## α-Al2O3 (space group R-3c), La on Al's site next to interstitial H, charge 0, spin 1/2, about C1 symmetry, nucleus: Al with 6 O at 1.86 to 1.98 Å and 1 H at 1.90 Å, 1.9 Å from the atom with the most spin
r²SCAN on HSE06 geometries results
remark: this charge is never the stable one
²⁷Al quadrupolar coupling constant: 2.15 MHz
spin-up minus spin-down electron count in the atom's Voronoi cell: 0.002 electrons

## rutile GeO<sub>2</sub> (space group P4<sub>2</sub>/mnm, No. 136), substitutional Al impurity at the Ge site adjacent to a substitutional Al impurity at the Ge site (Al<sub>Ge</sub>–Al<sub>Ge</sub>), charge 0, spin 1, about Cs symmetry, nucleus: Al with 6 O at 1.82 to 1.98 Å, part of the defect, 1.98 Å from the atom with the most spin
PBEsol on HSE06 geometries results
remark: not a gapped ground state in this method
²⁷Al quadrupolar coupling constant: 3.06 MHz
spin-up minus spin-down electron count in the atom's Voronoi cell: -0.007 electrons

## wurtzite AlN (space group P63mc), B on Al's site next to interstitial H, charge 0, spin 1/2, about Cs symmetry, nucleus: Al with 4 N at 1.88 to 1.92 Å and 1 B at 2.46 Å, 2.46 Å from the atom with the most spin, mean of 2 alike
HSE06 results
remark: this charge is never the stable one
²⁷Al quadrupolar coupling constant: -2.20 MHz
η<sub>EFG</sub>: 0.72
spin-up minus spin-down electron count in the atom's Voronoi cell: 0.059 electrons
atomic s spin population ρ<sub>s</sub> (PAW sphere): -0.001 electrons
atomic p spin population ρ<sub>p</sub> (PAW sphere): 0.007 electrons
d-projected spin magnetization within the atom's PAW sphere: 0.013 electrons

## h-BN (space group P63/mmc), Al on B's site next to Al on B's site, at the measured lattice, charge +1, spin 1/2, about C2 symmetry, nucleus: Al with 4 N at 1.75 to 2.02 Å, part of the defect, 1.8 Å from the atom with the most spin, mean of 2 alike
DD-PBE0 on HSE06 geometries results
²⁷Al quadrupolar coupling constant: -12.8 MHz
spin-up minus spin-down electron count in the atom's Voronoi cell: 0.001 electrons